DFT results

Compound; Space group; Case; Method; Remark; Result
HfZrTi₂Si₈; Cm, #8; -; PBE; -; "minimum first-shell coordination distance d_min of Si 2.407 Å; maximum distance from Si to its first-shell neighbors 2.805 Å"
SiSn; Cm, #8; -; PBEsol; -; "minimum first-shell coordination distance d_min of Si 2.448 Å; maximum distance from Si to its first-shell neighbors 3.418 Å"
SiMo4Ge7; Pm; -; PBEsol; -; "minimum first-shell coordination distance d_min of Si 2.485 Å; maximum distance from Si to its first-shell neighbors 2.656 Å"
Sn₇Si; Cm, #8; -; PBEsol; -; "minimum first-shell coordination distance d_min of Si 2.636 Å; maximum distance from Si to its first-shell neighbors 2.681 Å"
Sn₂Si₃; Cm, #8; -; r2SCAN; -; "minimum first-shell coordination distance d_min of Si 2.373 Å; maximum distance from Si to its first-shell neighbors 2.625 Å"
Hf₂ZrNiSi₄; Pm, #6; -; r2SCAN; -; "minimum first-shell coordination distance d_min of Si 2.272 Å; maximum distance from Si to its first-shell neighbors 3.090 Å"
LaTi₃Si₄; Pm, #6; -; r2SCAN; -; "minimum first-shell coordination distance d_min of Si 2.413 Å; maximum distance from Si to its first-shell neighbors 3.273 Å"
SnSi₃O₈; P2/m, #10; -; PBEsol; -; "minimum first-shell coordination distance d_min of Si 1.785 Å; maximum distance from Si to its first-shell neighbors 1.831 Å"
Sn₂Ge₃SiN₈; C2, #5; -; PBE; -; "minimum first-shell coordination distance d_min of Si 1.768 Å; maximum distance from Si to its first-shell neighbors 1.768 Å"
Ge₂Si; C2/m, #12; -; PBEsol; -; "minimum first-shell coordination distance d_min of Si 2.350 Å; maximum distance from Si to its first-shell neighbors 2.413 Å"
Ge3Si3C; Cm; -; PBEsol; -; "minimum first-shell coordination distance d_min of Si 1.919 Å; maximum distance from Si to its first-shell neighbors 2.428 Å"
PtPdNi₂Si₄; Pm, #6; -; PBEsol; -; "minimum first-shell coordination distance d_min of Si 2.297 Å; maximum distance from Si to its first-shell neighbors 2.739 Å"
GeSi₂N₄; Pm, #6; -; PBEsol; -; "minimum first-shell coordination distance d_min of Si 1.722 Å; maximum distance from Si to its first-shell neighbors 1.773 Å"
IrCoNi₂Si₄; Pm, #6; -; PBEsol; -; "minimum first-shell coordination distance d_min of Si 2.258 Å; maximum distance from Si to its first-shell neighbors 2.681 Å"
TiSiN₂O; P2₁, #4; -; r2SCAN; -; "minimum first-shell coordination distance d_min of Si 1.635 Å; maximum distance from Si to its first-shell neighbors 1.734 Å"
HfTi₇Si₈; Pm, #6; -; r2SCAN; -; "minimum first-shell coordination distance d_min of Si 2.388 Å; maximum distance from Si to its first-shell neighbors 2.839 Å"
Ni₃PtSi₄; Pm, #6; -; PBE; -; "minimum first-shell coordination distance d_min of Si 2.261 Å; maximum distance from Si to its first-shell neighbors 2.783 Å"
Sn₂GeSiO₈; P2/m, #10; -; PBE; -; "minimum first-shell coordination distance d_min of Si 1.768 Å; maximum distance from Si to its first-shell neighbors 1.902 Å"
IrCoSi₂; P2₁, #4; -; PBE; -; "minimum first-shell coordination distance d_min of Si 2.343 Å; maximum distance from Si to its first-shell neighbors 2.956 Å"
PtPd₂NiSi₄; Pm, #6; -; PBE; -; "minimum first-shell coordination distance d_min of Si 2.360 Å; maximum distance from Si to its first-shell neighbors 2.899 Å"
Ge₃Si₅; Cm, #8; -; PBEsol; -; "minimum first-shell coordination distance d_min of Si 2.352 Å; maximum distance from Si to its first-shell neighbors 2.401 Å"
Si₂GeO₆; C2, #5; -; PBE; -; "minimum first-shell coordination distance d_min of Si 1.628 Å; maximum distance from Si to its first-shell neighbors 1.637 Å"
GeSiO4; P21/c; -; PBE; -; "minimum first-shell coordination distance d_min of Si 1.767 Å; maximum distance from Si to its first-shell neighbors 1.871 Å"
ThTc₂Si₂; I4/mmm, #139; ε_biax = +0.8% in the (001) plane; r2SCAN; doubtful: the k-mesh, or the interpolation on it, may be too coarse; "minimum first-shell coordination distance d_min of Si 2.423 Å; maximum distance from Si to its first-shell neighbors 2.598 Å"
SiWO₅; I4mm, #107; 20 GPa; PBEsol; doubtful; minimum first-shell coordination distance d_min of Si 1.635 Å
SiBr₄; P2₁/c, #14; -; r²SCAN+D3(BJ); -; "minimum first-shell coordination distance d_min of Si 2.192 Å; maximum distance from Si to its first-shell neighbors 2.196 Å"
GeSi₃; P2/m, #10; -; PBE; -; "minimum first-shell coordination distance d_min of Si 2.344 Å; maximum distance from Si to its first-shell neighbors 2.439 Å"
Ti₂ZrMoSi₄; Pm, #6; -; PBE; -; "minimum first-shell coordination distance d_min of Si 2.400 Å; maximum distance from Si to its first-shell neighbors 2.851 Å"
SnSi7; Pm; -; PBEsol; -; "minimum first-shell coordination distance d_min of Si 2.313 Å; maximum distance from Si to its first-shell neighbors 2.568 Å"
Ti₂SiGe; P2₁/m, #11; -; PBEsol; -; "minimum first-shell coordination distance d_min of Si 2.392 Å; maximum distance from Si to its first-shell neighbors 2.833 Å"
Zr₂Ti₂Hf₃Si₅; C2, #5; -; r2SCAN; -; "minimum first-shell coordination distance d_min of Si 2.667 Å; maximum distance from Si to its first-shell neighbors 3.637 Å"
SnSiO₄; P2₁, #4; -; PBE; -; "minimum first-shell coordination distance d_min of Si 1.627 Å; maximum distance from Si to its first-shell neighbors 1.641 Å"